calcite (calcium carbonate) | SCAN | calculated direct band gap: 5.877 eV
YZn2Si2 [C2/m], constrained to the YAl2Si2 lattice | hybrid DFT (HSE06) | electronic DOS in a window of about ±0.2 eV centered on the Fermi energy: 0.245 states/eV per atom